{"formula": "reduced-density amorphous InGaZnO4 (ρ = 5.53 g cm⁻³)", "case": "O atom (bonded to 2 In and 1 Zn; 3.13 Å from the defect) at interstitial H (charge -1; as H on metal; nearest metals Zn at 1.8 Å, In at 1.9 Å, Zn at 2.5 Å, Ga at 2.8 Å and In at 3.1 Å)", "xc": "r²SCAN", "remark": "such values missed their lab check; a learned potential made the glass; usually not the lowest form at this charge", "quadrupole coupling C_Q of ¹⁷O [MHz]": 4.82, "field-gradient asymmetry η": 0.56}